{"formula": "Cd₄Mg₂Se₃S₂Te", "sg": "#8", "xc": "PBEsol", "hole mass (harmonic mean over directions) [m_e]": 0.320, "energy of mixing from Mg2Cd4Se5Te and Mg2Cd4S5Te in the Cm structure [meV/atom]": -2.665}
{"formula": "K2PdSSe", "sg": "Cm", "xc": "PBEsol", "volume [Å³ per atom]": 24.9}
{"formula": "AlMn₂Si", "case": "film, in (100) orientation,, around 8 Å in thickness, indices relative to the ordered structure's axes", "xc": "r2SCAN", "density of states within about 0.2 eV of the Fermi level [states/eV per atom]": 0.334, "spin polarisation near the Fermi level [%]": -50.68, "largest spin moment on one atom [μB]": 3.468}
{"formula": "GaMnLa₃Se₇", "sg": "#173", "case": "tellurium atom occupying a selenium lattice site (site 2 of 3), 1 out of 28", "xc": "r2SCAN", "remark": "not the ground state", "lattice constant a [Å]": 10.60, "lattice constant c [Å]": 6.526, "mean distance from the doped site to its nearest neighbour [Å]": 2.600, "change in volume per atom [%]": 0.750}
{"formula": "D024 Pt₃Ti", "sg": "#194", "case": "copper atom occupying a titanium lattice site (site 2 of 2), 1 out of 8", "xc": "PBEsol", "substitution energy [eV]": 2.71}
{"formula": "Au₃KCs₂C₆", "sg": "#12", "xc": "WC", "remark": "doubtful: it includes the strain energy of another functional's geometry", "energy of mixing from CsAuC2 and KAuC2 in the P4/mmm structure [meV/atom]": 9.270}
{"formula": "Au₅Ca₄Si₃", "sg": "#8", "case": "antimony atom occupying a silicon lattice site (site 3 of 3), 1 out of 9", "xc": "HSE06", "density of states within about 0.4 eV of the Fermi level [states/eV per atom]": 0.259}
{"formula": "ZnScMg₂", "sg": "#99", "case": "neutral zinc-on-magnesium antisite defect (12-fold site), 32-atom cell, μi = μi(pure element)", "xc": "HSE06", "remark": "doubtful: it includes the strain energy of another functional's geometry", "formation energy [eV]": -0.16}
{"formula": "Ni₈Ta₅", "sg": "#166", "case": "(101̄1) slab, 4.1 Å thick", "xc": "HSE06", "remark": "doubtful: it includes the strain energy of another functional's geometry", "surface energy [J/m²]": 2.51}
{"formula": "AgPdSrAs₂", "sg": "#129", "case": "(1 0 0) slab, 6.6 Å thick", "xc": "r2SCAN+D3(BJ)-ATM", "density of states within about 0.2 eV of the Fermi level [states/eV per atom]": 0.653}
{"formula": "Al₃IrCa₃Si₂", "sg": "#189", "case": "(101̄0) slab, 5.9 Å thick", "xc": "rMS-RPBEl", "remark": "doubtful: it includes the strain energy of another functional's geometry", "surface energy [J/m²]": 1.09}
{"formula": "ScZrTiAl", "sg": "P4/nmm", "case": "neutral Zr-on-Al antisite, 32-atom cell", "xc": "r2SCAN", "density of states within about 0.4 eV of the Fermi level [states/eV per atom]": 1.042}